When BaSrAlNbO₆ in #216 is calculated with PBEsol, the mean high-frequency relative permittivity is 4.795, the orientationally averaged refractive index in the long-wavelength limit is 2.190 and the birefringence (n_e − n_o) is 0.000.

As measured, unstrained LiNbO3 (R3c) has an electronic permittivity of 4.5 (single crystal, at 1060 nm, square of refractive index at 1.06 um), a refractive index of 2.2 (average index) and a size of the birefringence of 0.09 (single crystal, at 589 nm). When ilmenite lithium metaniobate (biaxially strained by +1% in the (0001) plane) is calculated with AM05, the mean high-frequency relative permittivity is 4.476, the orientationally averaged refractive index in the long-wavelength limit is 2.116 and the birefringence (n_e − n_o) is -0.448.